Simulation summary

DFT-PBEsol predicts that ordered BaS0.8Se0.2 (C2/m) has a total (electronic + ionic) dielectric constant of 14.7.